First-principles data

We ran r²SCAN+rVV10 on monoclinic CaB₂N₂H₁₀ (space group C2) and found that its elastic constant (C11) is 49.8 GPa, its elastic constant (C12) is 10.7 GPa, its elastic constant (C13) is 13.7 GPa, its elastic constant (C22) is 34.8 GPa, its elastic constant (C23) is 12.5 GPa and its elastic constant (C33) is 39.4 GPa. We ran r2SCAN on hexagonal Zr₄InSnC₂ (space group P6̄m2) and found that its elastic constant (C11) is 257 GPa, its elastic constant (C12) is 71.7 GPa, its elastic constant (C13) is 71.7 GPa, its elastic constant (C33) is 243 GPa and its elastic constant (C44) is 87.6 GPa. When orthorhombic Ru₂Al (space group Cmcm) is calculated with r2SCAN, the elastic constant (C11) is 406 GPa, the elastic constant (C12) is 187 GPa, the elastic constant (C13) is 175 GPa, the elastic constant (C22) is 454 GPa, the elastic constant (C23) is 116 GPa and the elastic constant (C33) is 475 GPa. When triclinic Ag₂CuPO₄ (space group P1) is calculated with r2SCAN, the elastic constant (C44) is 35.3 GPa, the elastic constant (C55) is 31.0 GPa, the elastic constant (C66) is 23.3 GPa, the elastic constant (C14) is -16.3 GPa, the elastic constant (C15) is -3.8 GPa and the elastic constant (C16) is -8.7 GPa. When monoclinic Ho₂Al₃Si₂ (space group C2/m) is calculated with r2SCAN, the elastic constant (C44) is 94.7 GPa, the elastic constant (C55) is 71.8 GPa, the elastic constant (C66) is 72.1 GPa, the elastic constant (C15) is 4.9 GPa, the elastic constant (C25) is 3.6 GPa and the elastic constant (C35) is 3.4 GPa. We ran r2SCAN on rhombohedral Mn₃Sn₂Se₂ (space group R3̄m) and found that its elastic constant (C11) is 72.8 GPa, its elastic constant (C12) is 19.7 GPa, its elastic constant (C13) is 32.5 GPa, its elastic constant (C33) is 116 GPa, its elastic constant (C44) is 30.3 GPa and its elastic constant (C14) is -2.0 GPa. When monoclinic La₂YC₆ (space group C2/m) is calculated with r2SCAN, the elastic constant (C11) is 242 GPa, the elastic constant (C12) is 41.4 GPa, the elastic constant (C13) is 110 GPa, the elastic constant (C22) is 147 GPa, the elastic constant (C23) is 67.4 GPa and the elastic constant (C33) is 132 GPa. We ran r2SCAN on monoclinic Zr₂V₄Ga₃N₃ (space group C2/c) and found that its elastic constant (C11) is 300 GPa, its elastic constant (C12) is 62.4 GPa, its elastic constant (C13) is 77.8 GPa, its elastic constant (C22) is 301 GPa, its elastic constant (C23) is 88.2 GPa and its elastic constant (C33) is 304 GPa. When monoclinic ordered TiGe₀.₂₅Si₀.₇₅ (space group P2₁/m) is calculated with r2SCAN, the elastic constant (C44) is 147 GPa, the elastic constant (C55) is 94.5 GPa, the elastic constant (C66) is 89.5 GPa, the elastic constant (C15) is 1.5 GPa, the elastic constant (C25) is 0.2 GPa and the elastic constant (C35) is 1.2 GPa. We ran r2SCAN on hexagonal ScTiC₂ (space group P6₃/mmc) and found that its elastic constant (C11) is 391 GPa, its elastic constant (C12) is 133 GPa, its elastic constant (C13) is 85.3 GPa, its elastic constant (C33) is 378 GPa and its elastic constant (C44) is 150 GPa. We ran r²SCAN+U on triclinic TiV₃O₈ (space group P1) and found that its elastic constant (C44) is 74.8 GPa, its elastic constant (C55) is 60.8 GPa, its elastic constant (C66) is 52.6 GPa, its elastic constant (C14) is -6.7 GPa, its elastic constant (C15) is 2.7 GPa and its elastic constant (C16) is 2.2 GPa. When monoclinic Y₃Zn₄Al₂ (space group C2/m) is calculated with r2SCAN, the elastic constant (C11) is 153 GPa, the elastic constant (C12) is 44.4 GPa, the elastic constant (C13) is 30.0 GPa, the elastic constant (C22) is 163 GPa, the elastic constant (C23) is 42.1 GPa and the elastic constant (C33) is 147 GPa. When Ti5Se8 (space group C2/m) is calculated with r2SCAN, the elastic constant (C46) is -6.6 GPa. When wurtzite MnS is calculated with r2SCAN, the elastic constant (C11) is 82.4 GPa, the elastic constant (C12) is 47.4 GPa, the elastic constant (C13) is 45.9 GPa, the elastic constant (C33) is 98.4 GPa and the elastic constant (C44) is 15.2 GPa. When cubic Y₃Ru₃InGa₈ (space group Pm3̄m) is calculated with r2SCAN, the elastic constant (C11) is 188 GPa, the elastic constant (C12) is 86.8 GPa and the elastic constant (C44) is 78.6 GPa. We ran r2SCAN on monoclinic LaCuS₂ (space group P2₁/c) and found that its elastic constant (C46) is -4.4 GPa. When tetragonal BaCuZnGa₂ (space group I4̄m2) is calculated with r2SCAN, the elastic constant (C11) is 110 GPa, the elastic constant (C12) is 19.9 GPa, the elastic constant (C13) is 45.8 GPa, the elastic constant (C33) is 56.6 GPa, the elastic constant (C44) is 22.5 GPa and the elastic constant (C66) is 14.3 GPa. We ran r2SCAN on CrPd8 (space group I4/mmm) and found that its elastic constant (C11) is 254 GPa, its elastic constant (C12) is 124 GPa, its elastic constant (C13) is 159 GPa, its elastic constant (C33) is 213 GPa, its elastic constant (C44) is 68.3 GPa and its elastic constant (C66) is 24.3 GPa. When orthorhombic Ti₅Co₆Ga (space group Immm) is calculated with r2SCAN, the elastic constant (C44) is 105 GPa, the elastic constant (C55) is 88.3 GPa and the elastic constant (C66) is 105 GPa. When monoclinic Sr₂La₆Cu₃IrO₁₆ (space group C2/m) is calculated with r2SCAN, the elastic constant (C46) is 15.5 GPa. When triclinic CrB₆H₁₆ (space group P1̄) is calculated with r²SCAN+rVV10, the elastic constant (C11) is 24.9 GPa, the elastic constant (C12) is 5.9 GPa, the elastic constant (C13) is 4.8 GPa, the elastic constant (C22) is 18.8 GPa, the elastic constant (C23) is 6.5 GPa and the elastic constant (C33) is 26.8 GPa. We ran r2SCAN on KBiP2S6 (space group P21) and found that its elastic constant (C44) is 14.6 GPa, its elastic constant (C55) is 10.7 GPa, its elastic constant (C66) is 10.1 GPa, its elastic constant (C15) is 0.4 GPa, its elastic constant (C25) is 0.4 GPa and its elastic constant (C35) is 4.7 GPa. We ran r2SCAN on orthorhombic AuSi (space group Cmcm) and found that its elastic constant (C44) is 59.5 GPa, its elastic constant (C55) is 17.4 GPa and its elastic constant (C66) is 24.8 GPa. We ran r2SCAN on monoclinic K₂NbF₇ (space group P2₁/c) and found that its elastic constant (C46) is 0.6 GPa.